Calculated properties

Crystal  Case  Theory  Remark  Core-level Al 2p3/2 binding energy (from the vacuum level of the adsorbate-free surface, calibrated to one measured line) [eV]
hydroxylated α-Al2O3(0001) slab carrying 15.3 bridging OH groups per square nanometer of surface  Al atom (in C2H6Al; bonded to 2 C, and to 2 O of the surface) of the adsorbed product of the step O-SiMe3* + AlMe3 → O-AlMe2* + SiMe4 (earlier: SiMe3(NMe2) binds at O-H and loses NMe2 as HNMe2), at a coverage of 0.73/nm²  HSE06 ΔSCF on r2SCAN+rVV10 geometries  its lab check passed, but had no case like this; its calibration, in a metal, may not carry over; the product may have lower forms  77.16